With transition-state theory on rev-vdW-DF2//r²SCAN+rVV10 (no better than guessing on published processes), we obtain for the initial uptake of tricarbonyl(trimethylenemethane)ruthenium after the inhibitor trimethoxy(propyl)silane (100 Pa; a full layer wherever it stays) on bare (001)-oriented C54 TiSi₂ compared to amorphous SiO₂ having 4.1 OH sites per square nanometer (precursor at 10 Pa) (remark: this method missed its lab check on sticking probabilities; first steps on ideal surfaces, not a film's selectivity; one patch of a glass that a learned potential made; the limits are for a further step that takes 1 s or no time; the reference surface relaxed to a lower form; the slab has a lower form; this approach missed its lab check on selectivity; uptake on TiSi2(001) is rough) a log₁₀ of uptake rate on TiSi₂(001) over SiO₂ (lower limit, 150 °C) of 2.6, a log₁₀ of uptake rate on TiSi₂(001) over SiO₂ (lower limit, 250 °C) of 7.9, a log₁₀ of uptake rate on TiSi₂(001) over SiO₂ (lower limit, 350 °C) of 7.5, an upper estimate of the log10 relative uptake rate, TiSi₂ (001) versus SiO₂, at 150 °C of 5.9, an upper estimate of the log10 relative uptake rate, TiSi₂ (001) versus SiO₂, at 250 °C of 10.3 and an upper estimate of the log10 relative uptake rate, TiSi₂ (001) versus SiO₂, at 350 °C of 11.6.